Q: What does r2SCAN+rVV10 give for a (001) superlattice of rutile TiO2 and ZrO2 (2 and 2 cation planes in turn, stress-free, space group I-4) (remark: not checked against measurements)?
A: The relative contribution of O orbitals to the VB edge is 0.99, the normalized projection of the CBM onto Ti atoms is 0.84, the normalized projection of the CBM onto Zr atoms is 0.11 and the normalized projection of the CBM onto O atoms is 0.05.

Q: What does DFT-PBEsol give for the band of the O-H stretch of hydrogen-bonded OH bonded to Si (one mode per cell) at the reacting site after the step Mo(CO)6 → Mo(CO)5* + CO on (101) surface of α-cristobalite SiO2 with 4.9 Q³ silanols/nm² (1.6 nm² cell) (remark: not checked against measurements; the product may have lower forms; rough, from few k-points)?
A: The in-plane IR intensity per cell (x + y) is 860 km/mol.

Task: estimate the rev-vdW-DF2 result for an ordered monolayer of the alkyne C10H18 (R-C≡CH → RCC* + ½ H2, R = octyl) on clean copper (111) surface (3.64 molecules per nm², 1 per cell) (remark: not checked against measurements).
Answer: average reaction energy per adsorbate (uncoated surface and gas as reference, negative = favourable) -1.31 eV, SAM formation energy per area vs the unfunctionalized surface and gas-phase precursor (favorable when negative) -4.8 eV/nm² and surface work function prior to functionalisation 5.07 eV

Q: What does DFT-r2SCAN give for the Σ3 (112)[1-10] symmetric tilt grain boundary in bcc Mo (pulled along its normal at 0 K with the lateral lattice held, 20-site bicrystal 2.7 Å across at its narrowest with boundaries 13 Å apart, 450 eV cutoff) (remark: not checked against measurements; usually a few % past an instability)?
A: The σ_ideal (peak normal tensile stress) is 40.6 GPa.

Q: What does r2SCAN+rVV10 give for a free-standing (100) film of 6 cation layers cut from brookite (Pbca) TiO2 (indexed on a 9.2 × 5.4 × 5.1 Å cell, with 1 × (O added as a peroxide) on each face per 28 Å² cell) (remark: not checked against measurements)?
A: The separation of cation layers 1 and 2 (layer 1 outermost, mean of the two faces) is 2.284 Å, the separation of cation layers 2 and 3 (layer 1 outermost, mean of the two faces) is 2.224 Å and the separation of cation layers 3 and 4 (layer 1 outermost, mean of the two faces) is 2.340 Å.

Q: What does ωB97M-V//ωB97X-D3(BJ) give for gaseous MoFCl⁺ (cation of: chlorofluoromolybdenum)?
A: The ground-state multiplicity is 4.

Task: estimate the optB88-vdW//rev-vdW-DF2 result for AlCl* → Al* + Cl* on Al-terminated Al3Ta(110) (remark: this method puts whole depositions too far uphill).
Answer: reaction energy with each species adsorbed separately -0.26 eV

Task: estimate the DFT-r2SCAN result for the fcc Cu(111) / about 10 Å of melt-quenched Ta3SiN2 / fcc Cu(111) junction (mean of 3 small samples, listed from the bottom up, close-packed rows parallel, the two leads twinned) (remark: this method missed its lab check; a learned potential made the glass).
Answer: rigid W_sep at the weakest rigid cut 2.75 J m⁻² and work of separation with relaxation, at the weakest rigid cut 2.40 J m⁻²

Q: What does DFT-PBEsol give for the amorphous phase of Al2Ti (melt-quenched) (remark: a learned potential made the glass)?
A: The N(EF) is 0.68 states/(eV atom) and the energy above the Cmmm crystal is 0.239 eV/atom.

Task: estimate the DFT-HSE06 result for near-interfacial V_O defect with one N atom added, a-SiO2 on a-InGaZnO4, model #2 (5.7 Å into the amorphous SiO2 from interface 1) (remark: one site in one model).
Answer: total spin moment in charge state -1 0.00 μ_B, closest-neighbor bond length of the N atom, to Si, charge state -1 1.602 Å and q_IAO(N), charge state -1 -1.26 e

Task: estimate the ωB97M-V/SMD//B3LYP-D4 result for the aqueous cleavage of the Ge-Ge bond of GeH2(GeH3)-GeH3 (a cluster model of germanium) by HO2⁻ (keeping its O-O bond) (3 further explicit waters, etchant at 1 mol/L, direct path with no adduct) (remark: this method missed its lab check; the change with temperature is unreliable; ωB97M-V's barriers for Ge and SiGe are far above those from measured etch rates).
Answer: maximum Gibbs energy rise from the reactants or any minimum to a later transition state at 80 °C 114.9 kJ/mol and lg(k/s⁻¹) per bond from Eyring theory at 80 °C and c(etchant) = 1 mol/L -4.1

Task: estimate the HSE06 on r2SCAN geometries result for an O atom (bonded to 2 In and 1 Zn; 2.74 Å from the defect) at an O vacancy (charge 0; the missing O was bonded to 1 In, 1 Ga and 1 Zn; nearest metals Zn at 1.7 Å, In at 2.0 Å, Ga at 2.6 Å, Zn at 3.2 Å and Ga at 3.6 Å) in amorphous oxide with a metal composition of In:Ga:Zn = 1:3:2 (remark: such values missed their lab check; a learned potential made the glass).
Answer: nuclear quadrupole coupling constant C_Q of ¹⁷O 4.15 MHz

Task: estimate the r2SCAN+rVV10 result for Ru_3 cluster on the clean GaAs(110) surface (lowest form found, including any reaction with the surface) (remark: this method missed its lab check; an atom lies within the surface; it reacts with the surface, and a lower structure may well be missing).
Answer: energy per atom to break the cluster up completely into isolated adatoms on the surface 1.08 eV, energy per metal atom referenced to the bulk phase of the metal 1.40 eV and average binding energy per atom of the supported cluster, free-atom reference (positive = bound) 5.27 eV

Task: estimate the DFT-r2SCAN result for Co at the Mo/TiN coincidence phase boundary, (110) plane of Mo against the Ti-terminated (111) plane of TiN (one solute atom per 0.98 nm², matched at 14:13 surface cells, rotated by 0.8°, TiN strained by 0.2% and -2.7%) (remark: not checked against measurements; an idealized interface, with no sites tried inside the TiN).
Answer: segregation energy at the most stable site, relative to a substitutional site in bulk Mo (negative = favorable segregation) -0.31 eV

Task: estimate the LAK ΔSCF on r2SCAN geometries result for an In atom (with a share of the trapped electrons; neighbours O at 2.16, 2.18 and 2.32 Å; H at 2.12 Å; nearest metal Zn at 2.63 Å; 1.94 Å from the defect) at an O vacancy holding one H (charge -1; as H on metal; the missing O was bonded to 2 In and 1 Zn; nearest metals In at 1.9 Å, Zn at 2.2 Å, In at 2.2 Å, Ga at 3.3 Å and Ga at 3.6 Å) in amorphous InGaZnO4 (remark: not checked against measurements; a learned potential made the glass; it may ionize in a larger cell; metals trap two of the electrons, and in HSE06 such forms are almost never as stable as charge +1; includes a lasting rearrangement of the glass; without the cell's charged background, about 0.2 eV higher per unit of positive charge).
Answer: ΔEB(In 3d) with respect to the pristine-film In average -0.47 eV

Task: estimate the RPBE on rescaled r2SCAN geometries result for mode I cleavage on (110) in TiC (space group No. 225) (with a stepped cut in a cell of 4.33 × 6.12 Å) (remark: not checked against measurements).
Answer: relaxed work of separation W_sep for the lowest-energy structure found with r2SCAN (both surfaces combined) 4.70 J m⁻²

Q: What does r2SCAN+rVV10 give for Lu-substituted polar orthorhombic Hf0.5Zr0.5O2 with Lu on 12.5% of cation sites and 3.12% of the O sites vacant to compensate it (stress-free, one quasi-random Hf14Zr14Lu4O62 cell, uniform polarization reversal through the tetragonal structure)?
A: The volume per cation at the transition state is 33.80 Å^3 and the theoretical energy gap (at the transition state) is 4.23 eV.

Q: What does RPBE//rev-vdW-DF2 give for the reaction CH2C(O)O* → CHC(O)O* + H* on Ir(111) (remark: not checked against measurements)?
A: The reaction energy with each species adsorbed separately is -0.07 eV.

Q: What does harmonic transition-state theory on r2SCAN+rVV10//rev-vdW-DF2 give for the elementary step Al(C2H5)3Br* + ScBr2* → Al(C2H5)2Br* + Sc(C2H5)Br2* on Al/Sc-terminated Al3Sc(111) (remark: the same calculation in rev-vdW-DF2 missed its lab check on barriers; the saddle is only one stage's, and another may be higher; DFT didn't follow the whole path)?
A: The log10 of the forward rate coefficient in s⁻¹ per surface site at 200 °C, for unit coverages of the reactants is 8.5, the log10 of the forward rate coefficient in s⁻¹ per surface site at 300 °C, for unit coverages of the reactants is 9.0, the log10 of the forward rate coefficient in s⁻¹ per surface site at 400 °C, for unit coverages of the reactants is 9.5 and the log10 of the reverse rate coefficient in s⁻¹ per surface site at 300 °C, for unit coverages of the reacting species is 2.1.

Q: What does rev-vdW-DF2//r2SCAN+rVV10 give for the reaction NH2* → NH* + H* (decomposition of an adsorbed fragment; the group's H moves to a surface Si atom that is two bonds from its site) at two neighbouring top atoms (Si-NH2 and bare Si) on otherwise H-covered 4H-SiC(0001) (0.98 nm² cell) (remark: r2SCAN+rVV10 missed its lab check on barriers)?
A: The activation energy barrier (Ea) is 1.64 eV and the reverse activation barrier Ea(rev) is 0.54 eV.

Q: What does r2SCAN+rVV10 give for the reaction WCl5 → WCl4* + Cl* on a-Al2O3 (7.2 OH/nm²) (1.11 nm² cell) (remark: this method missed its lab check on barriers; a higher saddle may lie on the way; an unconfirmed saddle; one patch of a glass that a learned potential made; other bonds change too; the slab has a lower form)?
A: The ETS relative to the separated reactants is -1.81 eV.

Task: estimate the r2SCAN+rVV10//rev-vdW-DF2 result for CH3 on γ-phase TiAl(110) with Al termination (1.37 nm² cell) (remark: not checked against measurements; the surface itself rearranges; at best metastable in rev-vdW-DF2; lies above a mixture of thinner and denser layers in rev-vdW-DF2; may be far too high, as forms that rebuild the surface were set aside; the slab's lower magnetic state isn't used).
Answer: average chemisorption or physisorption energy per adsorbate at 13.9 per nm², negative if bound -1.32 eV

Task: estimate the DFT-HSE06 result for Mg_In + H near the interface of amorphous Al2O3 on amorphous In3GaZn2O8 (2.4 Å into the amorphous In3GaZn2O8 from interface 1) (remark: one site in one model; a metastable level; the glass itself may hold the carrier; this method missed its lab check).
Answer: thermodynamic transition level ε(+2/+1) relative to the valence band maximum of amorphous In3GaZn2O8 1.85 eV and thermodynamic transition level ε(+1/0) relative to the valence band maximum of amorphous In3GaZn2O8 0.31 eV

Task: estimate the r2SCAN on r2SCAN+rVV10 geometries result for one Kr atom in carbon-doped oxide (SiCOH) with two CH3 for every three Si (amorphous Si27C18O45H54 model) (at one cell's lowest site, centred 2.87 Å from the nearest atom of the undisturbed glass, closest contact Kr to H 2.97 Å) (remark: not checked against measurements; the glass is a bond-switching model).
Answer: E_sol (vs. free gas, < 0 if bound) -0.05 eV